{"formula": "adsorbed Rh4 cluster on an α-cristobalite SiO₂(101) slab with areal densities of 2.4 nm⁻² for OSi(CH3)3 and 2.4 nm⁻² for OH", "case": "most stable flat-lying geometry", "xc": "r2SCAN+rVV10", "remark": "may include a change of the surface itself; an atom lies within the surface; the flat form isn't level", "min. d(Rh–Rh), intracluster [Å]": 2.31, "distance to the nearest surface H atom [Å]": 1.94, "cluster charge by Bader (QTAIM) partitioning [e]": 0.14, "m_s of the cluster (Hirshfeld, net) [μB]": 3.8, "cluster adhesion energy referenced to the unrelaxed gas-phase cluster in its supported shape (positive means bound) [eV]": 2.31}